DFT results

Compound  Case  Method  Remark  Result
low-density amorphous InGaZnO4 (mass density 5.53 g/cm³) containing an H_i defect  model 7 (168 atoms/cell)  HSE06 (relaxed in HSE06) + transition-state theory with r2SCAN prefactors  a learned potential made the glass; the activation energy is too high, to judge by measurements  defect diffusivity at 100 °C in charge state +1, as log10(D in cm²/s) -16.3; defect diffusivity at 200 °C in charge state +1, as log10(D in cm²/s) -13.0; defect diffusivity at 300 °C in charge state +1, as log10(D in cm²/s) -10.9; defect diffusivity at 400 °C in charge state +1, as log10(D in cm²/s) -9.5
H_i defect in amorphous Ga-Zn oxide, cation ratio Ga:Zn = 1:1  model 7 (162 atoms/cell)  HSE06 + transition-state theory with r2SCAN prefactors  a learned potential made the glass; the activation energy is too high, to judge by measurements  log10 of the effective defect diffusivity in cm²/s at 100 °C, Fermi level at the conduction band minimum, including trapping at charge -1 -17.3; log10 of the effective defect diffusivity in cm²/s at 200 °C, Fermi level at the conduction band minimum, including trapping at charge -1 -14.1; log10 of the effective defect diffusivity in cm²/s at 300 °C, Fermi level at the conduction band minimum, including trapping at charge -1 -12.0; log10 of the effective defect diffusivity in cm²/s at 400 °C, Fermi level at the conduction band minimum, including trapping at charge -1 -10.6
H_i defect in amorphous In-W oxide, cation ratio In:W = 5:1  model 2 (165 atoms/cell)  r2SCAN + transition-state theory  a learned potential made the glass; the activation energy is too high, to judge by measurements on In-Ga-Zn oxides  defect diffusivity at 100 °C in charge state +1, as log10(D in cm²/s) -23.6; defect diffusivity at 200 °C in charge state +1, as log10(D in cm²/s) -18.9; defect diffusivity at 300 °C in charge state +1, as log10(D in cm²/s) -15.9; defect diffusivity at 400 °C in charge state +1, as log10(D in cm²/s) -13.8
H_i defect in amorphous Sn-Zn oxide, cation ratio Sn:Zn = 1:2  average of all samples  r2SCAN + transition-state theory  a learned potential made the glass; the activation energy is too high, to judge by measurements on In-Ga-Zn oxides  defect diffusivity at 100 °C in charge state +1, as log10(D in cm²/s) -15.8; defect diffusivity at 200 °C in charge state +1, as log10(D in cm²/s) -12.8; defect diffusivity at 300 °C in charge state +1, as log10(D in cm²/s) -10.9; defect diffusivity at 400 °C in charge state +1, as log10(D in cm²/s) -9.5
H_i defect in amorphous In-Zn oxide, cation ratio In:Zn = 1:5  average of all samples  HISS + transition-state theory with r2SCAN prefactors  a learned potential made the glass; the activation energy is too high, to judge by measurements  defect diffusivity at 100 °C in charge state +1, as log10(D in cm²/s) -17.3
H_i defect in amorphous In-Ga oxide, cation ratio In:Ga = 1:5  model 2 (180 atoms/cell)  HSE06 (relaxed in HSE06) + transition-state theory with r2SCAN prefactors  a learned potential made the glass; the activation energy is too high, to judge by measurements  log10 of the effective defect diffusivity in cm²/s at 100 °C, Fermi level at the conduction band minimum, including trapping at charge -1 -19.1; log10 of the effective defect diffusivity in cm²/s at 200 °C, Fermi level at the conduction band minimum, including trapping at charge -1 -15.4; log10 of the effective defect diffusivity in cm²/s at 300 °C, Fermi level at the conduction band minimum, including trapping at charge -1 -13.0; log10 of the effective defect diffusivity in cm²/s at 400 °C, Fermi level at the conduction band minimum, including trapping at charge -1 -11.3
hydrogen interstitial defect in amorphous In-Hf-Zn oxide of metal composition In:Hf:Zn = 3:1:2  model 5 (145 atoms/cell)  HISS + transition-state theory with r2SCAN prefactors  a learned potential made the glass; the activation energy is too high, to judge by measurements on In-Ga-Zn oxides  defect diffusivity at 100 °C in charge state +1, as log10(D in cm²/s) -19.0; defect diffusivity at 200 °C in charge state +1, as log10(D in cm²/s) -15.3; defect diffusivity at 300 °C in charge state +1, as log10(D in cm²/s) -12.9; defect diffusivity at 400 °C in charge state +1, as log10(D in cm²/s) -11.3
hydrogen interstitial defect in amorphous In-Sn-Zn oxide of metal composition In:Sn:Zn = 1:1:1  model 3 (150 atoms/cell)  HSE06 (relaxed in HSE06) + transition-state theory with r2SCAN prefactors  a learned potential made the glass; the activation energy is too high, to judge by measurements on In-Ga-Zn oxides  defect diffusivity at 100 °C in charge state +1, as log10(D in cm²/s) -17.0; defect diffusivity at 200 °C in charge state +1, as log10(D in cm²/s) -14.1; defect diffusivity at 300 °C in charge state +1, as log10(D in cm²/s) -12.1; defect diffusivity at 400 °C in charge state +1, as log10(D in cm²/s) -10.7
H_i defect in amorphous Ga-Zn oxide, cation ratio Ga:Zn = 5:1  model 2 (174 atoms/cell)  HSE06 (relaxed in HSE06) + transition-state theory with r2SCAN prefactors  a learned potential made the glass; the activation energy is too high, to judge by measurements  defect diffusivity at 100 °C in charge state +1, as log10(D in cm²/s) -12.7; defect diffusivity at 200 °C in charge state +1, as log10(D in cm²/s) -10.5; defect diffusivity at 300 °C in charge state +1, as log10(D in cm²/s) -9.2; defect diffusivity at 400 °C in charge state +1, as log10(D in cm²/s) -8.3
oxygen vacancy in amorphous In–Ga–Zn–O (In:Ga:Zn = 3:2:1)  model 1 (174 atoms/cell)  HSE06 (relaxed in HSE06) + transition-state theory with r2SCAN prefactors  a learned potential made the glass; not checked against measurements  log10 of the effective defect diffusivity in cm²/s at 100 °C, Fermi level at the conduction band minimum, including trapping at charge 0 -20.1
hydrogen interstitial defect in amorphous In-Ga-Zn oxide of metal composition In:Ga:Zn = 10:1:1  model 1 (177 atoms/cell)  r2SCAN + transition-state theory  a learned potential made the glass; the activation energy is too high, to judge by measurements  defect diffusivity at 100 °C in charge state +1, as log10(D in cm²/s) -21.0; defect diffusivity at 200 °C in charge state +1, as log10(D in cm²/s) -16.7; defect diffusivity at 300 °C in charge state +1, as log10(D in cm²/s) -13.9; defect diffusivity at 400 °C in charge state +1, as log10(D in cm²/s) -11.9
interstitial H in amorphous In-Ga-Zn oxide (In:Ga:Zn = 3:1:1)  168-atom sample no. 2  DD-PBE0 + transition-state theory with r2SCAN prefactors  a learned potential made the glass; the activation energy is too high, to judge by measurements  defect diffusivity at 100 °C in charge state +1, as log10(D in cm²/s) -18.2; defect diffusivity at 200 °C in charge state +1, as log10(D in cm²/s) -14.5; defect diffusivity at 300 °C in charge state +1, as log10(D in cm²/s) -12.1
an O vacancy in amorphous In-Ga-Zn oxide (In:Ga:Zn = 5:1:6)  162-atom sample no. 2  HISS + transition-state theory with r2SCAN prefactors  a learned potential made the glass; not checked against measurements; corrected for the glass's own relaxation  defect diffusivity at 100 °C in charge state +2, as log10(D in cm²/s) -20.3; defect diffusivity at 200 °C in charge state +2, as log10(D in cm²/s) -16.1; defect diffusivity at 300 °C in charge state +2, as log10(D in cm²/s) -13.5; defect diffusivity at 400 °C in charge state +2, as log10(D in cm²/s) -11.6
hydrogen interstitial defect in amorphous In-Ga-Zn oxide of metal composition In:Ga:Zn = 2:1:2  model 2 (161 atoms/cell)  r2SCAN + transition-state theory  a learned potential made the glass; the activation energy is too high, to judge by measurements  defect diffusivity at 100 °C in charge state +1, as log10(D in cm²/s) -19.4; defect diffusivity at 200 °C in charge state +1, as log10(D in cm²/s) -15.4; defect diffusivity at 300 °C in charge state +1, as log10(D in cm²/s) -12.9; defect diffusivity at 400 °C in charge state +1, as log10(D in cm²/s) -11.1
H_i defect in amorphous In-Ga oxide, cation ratio In:Ga = 1:2  model 8 (180 atoms/cell)  HSE06 (relaxed in HSE06) + transition-state theory with r2SCAN prefactors  a learned potential made the glass; the activation energy is too high, to judge by measurements  defect diffusivity at 100 °C in charge state +1, as log10(D in cm²/s) -22.1; defect diffusivity at 200 °C in charge state +1, as log10(D in cm²/s) -17.6; defect diffusivity at 300 °C in charge state +1, as log10(D in cm²/s) -14.7; defect diffusivity at 400 °C in charge state +1, as log10(D in cm²/s) -12.7
H_i defect in amorphous In-Mg oxide, cation ratio In:Mg = 5:1  model 5 (145 atoms/cell)  HSE06 + transition-state theory with r2SCAN prefactors  a learned potential made the glass; the activation energy is too high, to judge by measurements on In-Ga-Zn oxides  defect diffusivity at 100 °C in charge state +1, as log10(D in cm²/s) -14.8; defect diffusivity at 200 °C in charge state +1, as log10(D in cm²/s) -12.2; defect diffusivity at 300 °C in charge state +1, as log10(D in cm²/s) -10.5; defect diffusivity at 400 °C in charge state +1, as log10(D in cm²/s) -9.4
hydrogen interstitial defect in amorphous In-W-Zn oxide of metal composition In:W:Zn = 3:1:2  model 6 (155 atoms/cell)  HSE06 (relaxed in HSE06) + transition-state theory with r2SCAN prefactors  a learned potential made the glass; the activation energy is too high, to judge by measurements on In-Ga-Zn oxides  defect diffusivity at 100 °C in charge state +1, as log10(D in cm²/s) -17.0; defect diffusivity at 200 °C in charge state +1, as log10(D in cm²/s) -13.7; defect diffusivity at 300 °C in charge state +1, as log10(D in cm²/s) -11.6; defect diffusivity at 400 °C in charge state +1, as log10(D in cm²/s) -10.1
hydrogen interstitial defect in amorphous In-Ga-Sn oxide of metal composition In:Ga:Sn = 4:1:1  model 6 (155 atoms/cell)  r2SCAN + transition-state theory  a learned potential made the glass; the activation energy is too high, to judge by measurements on In-Ga-Zn oxides  defect diffusivity at 100 °C in charge state +1, as log10(D in cm²/s) -20.0; defect diffusivity at 200 °C in charge state +1, as log10(D in cm²/s) -16.0; defect diffusivity at 300 °C in charge state +1, as log10(D in cm²/s) -13.4; defect diffusivity at 400 °C in charge state +1, as log10(D in cm²/s) -11.6
H_i defect in amorphous In-Ge oxide, cation ratio In:Ge = 5:1  model 2 (155 atoms/cell)  HSE06 + transition-state theory with r2SCAN prefactors  a learned potential made the glass; the activation energy is too high, to judge by measurements on In-Ga-Zn oxides; corrected for the glass's own relaxation  defect diffusivity at 100 °C in charge state +1, as log10(D in cm²/s) -19.7; defect diffusivity at 200 °C in charge state +1, as log10(D in cm²/s) -15.9; defect diffusivity at 300 °C in charge state +1, as log10(D in cm²/s) -13.5; defect diffusivity at 400 °C in charge state +1, as log10(D in cm²/s) -11.8